Simulation summary

bromine-modified monoclinic HfO$_{2}$(-111) (formerly bare, O substituted by 2 Br, 0.8 per nm²), recoil ejection of HfBr from the surface, outward-normal kick to the whole HfBr group incl. shared ligands, 6 Hf-O and 1 Br-Hf bonds to the surface, Hf 2.67 Å below the highest atom, 1.31 nm² cell, 0 K, one trajectory, 20.61 eV recoil | r²SCAN molecular dynamics | change in potential energy ΔU at t = 120.48 fs: 10.75 eV | change in potential energy ΔU at t = 143.96 fs: 11.69 eV | change in potential energy ΔU at t = 170.73 fs: 12.44 eV | change in potential energy ΔU at t = 199.67 fs: 14.20 eV | change in potential energy ΔU at t = 229.71 fs: 13.64 eV | change in potential energy ΔU at t = 262.84 fs: 13.39 eV
SiO$_{2}$ (amorphous, 1.4 free OH/nm²), one impact of a neutral 25 eV Kr atom, incidence along the surface normal, impact parameter 0.34 Å with respect to O at 0.6 Å depth and 1.46 Å with respect to Si at 1.2 Å depth, surface temperature 0 K, depth counted downward from the top host atom | r²SCAN molecular dynamics (remark: the total energy wasn't well conserved; one trajectory, not a mean; a learned potential made the glass) | change in potential energy ΔU at t = 59.7 fs: 12.94 eV | change in potential energy ΔU at t = 79.2 fs: 14.06 eV | change in potential energy ΔU at t = 149.7 fs: 8.06 eV | change in potential energy ΔU at t = 250.2 fs: 10.53 eV | change in potential energy ΔU at t = 398.7 fs: 5.40 eV | change in potential energy ΔU at t = 560.7 fs: 3.78 eV